formula  symmetry  case  theory  remark  result
Ge(111), with one H on each top Ge atom  -  etch step (*Ge)GeH(OH)2 + HCl(g) → *GeH + GeHCl(OH)2(g) (HCl breaking the last Ge-Ge back bond), 1.25 nm² cell  HSE06-D3(BJ)//r2SCAN+rVV10 with a ωB97M-V cluster correction  not checked against measurements  E_ads of the reactant (negative if bound) -0.32 eV; ΔE_rxn with reactants and products at infinite separation -0.09 eV; energy change on forming the adsorbed products from the separated reactants -0.38 eV; desorption energy of the gas-phase product 0.29 eV
Al3Sc  Pm-3m  Os migration by the vacancy mechanism, on Al's site, paired with a vacancy of Al  PBEsol on r2SCAN geometries  the same calculation in r2SCAN missed its lab check  activation energy of diffusion at a fixed vacancy concentration 2.30 eV
Ti2N  P42/mnm  He migration by the interstitial mechanism  RPBE on rescaled r2SCAN geometries  not checked against measurements; in at least one functional the barrier is too small to resolve  activation barrier for 3D migration neglecting zero-point vibrational energy 0.60 eV; ZPE-corrected 3D migration barrier (ZPE from r2SCAN) 0.65 eV
H-covered 4H-SiC(11-20) (bare starting surface, 14.9 H nm⁻²)  -  1.07 nm² slab cell  r2SCAN+rVV10  this method missed its lab check on level shifts  change in vacuum level on surface modification, aligned to the potential in the slab interior -0.95 eV
zinc-blende GeSi  F-43m  Ir on Si's site, ordered model, charge +1, no free-carrier scattering, 1e20 defects/cm³  r2SCAN + T-matrix and Boltzmann transport  this method missed its lab check on dopants that give free carriers; the real, disordered material conducts heat much less well  κ_lat at room temperature with boundary scattering (L = 20 nm) 7.79 W/(m K); κ_lat at room temperature with boundary scattering (L = 100 nm) 15.3 W/(m K); κ_lat at room temperature with boundary scattering (L = 1000 nm) 24.1 W/(m K)
beta-Ga2O3  C2/m  Mg on Ga's site next to Zn on Ga's site, charge -1, spin 1/2, on the Ga site with 4 O at a mean 1.84 Å and the Ga site with 6 O at a mean 2.00 Å, about C1 symmetry, nucleus: O with 1 Ga at 1.88 Å, 1 Zn at 1.99 Å and 1 Mg at 2.07 Å, with the most spin  hybrid DFT (HSE06)  -  a_iso(¹⁷O) -58.8 MHz; ¹⁷O anisotropic hfi parameter (A∥ − a)/2 -123 MHz; ¹⁷O quadrupole coupling constant -12.3 MHz; EFG asymmetry parameter η 0.29; spin density integrated over the atom's Voronoi cell 0.807 electrons; integrated s spin density inside the atomic PAW sphere 0.013 electrons
bare α-quartz SiO2(0001) with a siloxane-bridged termination  -  one impact of a neutral 25 eV Kr atom, incident along the normal, aimed at a point 0.1 Å from the highest Si atom, on a line that passes 1.57 Å from O at the top and 1.51 Å from O 0.1 Å below the top, slab at 0 K, at the moment of the greatest force on the projectile  r2SCAN molecular dynamics  one trajectory, not a mean  force acting on the projectile 33.4 eV/Å; d(projectile–nearest Si) 1.74 Å; instantaneous penetration depth of the projectile from the topmost host atom (negative above it) -0.95 Å; kinetic energy E_kin of the bombarding particle 6.65 eV
aqueous cleavage of the Sn-O bond of Sn(CH3)(OH)2-OSn(OH)2CH3 (a cluster model of a tin-oxo resist) by HO2⁻ (keeping its O-O bond)  -  1 M etchant, 3 more waters treated explicitly, bond from the metal to the incoming group forms first  B3LYP-D4/C-PCM  this method missed its lab check; a lower path may exist; the metal has fewer neighbors than in many solids, so may react far more easily than its film; the metal may hold too few waters; ωB97M-V's barriers on metals are below measured ones; forms with a further bridge, which can be much lower, were left out  Gibbs free energy increase at 25 °C between the two points that define the ωB97M-V barrier 35.2 kJ/mol
amorphous indium zinc oxide with an atomic In:Zn ratio of 1:3  -  O atom (of a hydroxyl; neighbours Zn at 2.09 Å (which has 4 O), In at 2.19 Å (6 O), In at 2.34 Å (6 O); H at 0.986 Å; 0.99 Å from the defect) at interstitial H (charge +1; as a hydroxyl; nearest metals Zn at 2.4 Å, Zn at 2.4 Å, Zn at 2.6 Å, In at 2.6 Å and In at 2.9 Å), broadening width 1 eV, energies corrected to reproduce the experimental peak in ZnO  LAK with a full core hole on r2SCAN geometries  not checked against measurements; a learned potential made the glass  X-ray absorption cross-section σ at O K-edge peak 1 of 3 1.36 Mb; absolute height of the 2nd of 3 peaks in the oxygen K-edge absorption spectrum 1.24 Mb; photoabsorption cross-section σ at the 3rd of 3 O K-edge peaks 0.42 Mb
monolayer of MoS2  -  one impact of a neutral 25 eV Kr atom, incident along the normal, on a line that passes 1.44 Å from S at the top and 1.89 Å from S at the top, slab at 0 K, depths below the host's highest atom, negative above it  r2SCAN molecular dynamics  one trajectory, not a mean  instantaneous separation r between the projectile and its nearest neighbour at 95 fs 2.48 Å; instantaneous separation r between the projectile and its nearest neighbour at 167.2 fs 2.42 Å; instantaneous separation r between the projectile and its nearest neighbour at 186 fs 2.63 Å; instantaneous separation r between the projectile and its nearest neighbour at 201.9 fs 3.04 Å; instantaneous separation r between the projectile and its nearest neighbour at 231.7 fs 3.73 Å
the transition state of the gas-phase insertion Pt(CH3)2(CO)2 + SiCl2 → Pt(SiCl2CH3)(CH3)(CO)2  -  singlet path  ωB97X-D3(BJ)  -  breaking Pt–C bond length 2.34 Å; Mayer bond order of the breaking Pt–C bond 0.50; length of the forming Pt–Si bond 2.30 Å; forming-bond Pt-Si Mayer BO 0.71; length of the forming Si–C bond 2.40 Å; forming-bond Si-C Mayer BO 0.49
*CH3CH(CH3)OH → *CH3C(CH3)OH + *H on CH2CHCHCH2*-precovered Ru(0001), 2.0 CH2CHCHCH2* nm⁻²  -  slab cell with a surface area of 1.02 nm²  harmonic transition-state theory on r2SCAN+rVV10//rev-vdW-DF2  the same calculation in rev-vdW-DF2 missed its lab check on clean surfaces' barriers; any barrier to entering the layer is left out; may be too fast, as any rise to the separated fragments isn't counted  log10(sr) at 300 °C, with sr the reactive sticking coefficient without blocking by the layer -4.0